DFT results

## Al3Sc4N7 in R-3m, #166, R-3m ordered phase, 14% dissimilar pairs
MACE-MPA-0 (machine-learned potential) results
energy difference ΔE with respect to the R-3m arrangement having 29% dissimilar-atom pairs: 7.674 meV atom⁻¹

## In3Sc4N7 in R-3m, #166, R-3m ordered phase, 14% dissimilar pairs
PET-MAD-S 1.6 (machine-learned potential) results
energy difference ΔE with respect to the R-3m arrangement having 29% dissimilar-atom pairs: -3.547 meV atom⁻¹